| Crystal | System | Theory | Remark | Surface energy [J/m²] |
|---|---|---|---|---|
| the (001) surface of monoclinic (P21/c) Hf0.5Zr0.5O2 | with water at a chemical potential of -1.5 eV from a free molecule's energy at 0 K, lowest termination found | r2SCAN+rVV10 | this method missed its lab check | 1.49 |
| the (001) surface of antipolar orthorhombic (Pbca) ZrO2 | long axis a, with water at a chemical potential of -1.5 eV from a free molecule's energy at 0 K, lowest termination found | r2SCAN+rVV10 | this method missed its lab check | 1.52 |
| monoclinic HfO₂ (P21/c) (101) surface | with water at a chemical potential of -1.0 eV from a free molecule's energy at 0 K, lowest termination found | r2SCAN+rVV10 | this method missed its lab check | 1.26 |